DFT results

r2SCAN with HSE06 band edges gives Cd2SeTe(110) contacted by Ho (remark: this method failed a lab check: a barrier's change between two contacts on one III–V crystal; this method failed a lab check: a barrier's change between two nitrides or other such compounds on Si or Ge; 4f levels left out) a ΦBn of -0.27 eV and a ΦBp of 1.36 eV. r2SCAN+rVV10 predicts that Cmm2 V2MoO8(010) deposited on R3m MoS2(0001) has a W_sep of 0.27 J/m^2, a shortest interfacial contact distance of 2.96 Å and an interface dipole Δ of 1.12 eV.